Calculated properties

crystal	symmetry	case	method	remark	result
NbCo2Ni	Pmm2	-	PET-OMat-S (machine-learned potential)	-	ΔHf -0.04 eV atom⁻¹
Ag2LiScCl6	Fm-3m	-	MS2	-	directional harmonic mean hole mass ⟨1/mh*⟩⁻¹ 1.392 m0
Ta2NbCo9	P-3m1	at p = 5 GPa	r²SCAN	-	average volume per atom 11.5 Å³ per atom
Al2AsSb	P-4m2	-	LDA	without LO-TO splitting	maximum zone-center phonon frequency (no LO-TO splitting) 360 cm-1
Al4SbAs3	Amm2	-	PBEsol	-	average volume per atom 24.5 Å³ per atom
MoSeTe	P-6m2	-	SevenNet-l3i5+D3(BJ) (machine-learned potential)	-	ΔHf -0.48 eV atom⁻¹
GeSi2O6	C222	uniaxial strain ∥ [010]: +1%	PBE	-	longest Ge–neighbour distance in the first coordination sphere 1.745 Å; average lateral strain -0.320 %
CoZrH3	Cmcm	ferromagnetic	LDA	doubtful	magnetic moment 0.00 μB/atom